First-principles data

a-HfO2 and a-SiO2 between two TiN(001) electrodes (+1.7 O/nm²), Ti atom (bonded to 5 N at 2.05 to 2.13 Å; 2.2 Å from the defect's centre; 4.2 Å into the electrode from the electrode's outer plane against the amorphous HfO2) at an N vacancy (4.2 Å into the electrode from the electrode's outer plane against the amorphous HfO2) in a stack
functional: r2SCAN ΔSCF
remark: atoms' shifts narrowly missed their lab check; one small model of the interface; the stack has a lower, rebuilt form
Ti 2p BE shift vs. the same atom without the defect: -0.28 eV